DFT results

SrNi9P5 in P63/mmc / r²SCAN / occupation n_3d per Ni atom 8.9 / Ni 3d-band center vs. EF (occupied states) -2.45 eV / occupation n_3p per P atom 3.9 / P 3p-band center vs. EF (occupied states) -5.18 eV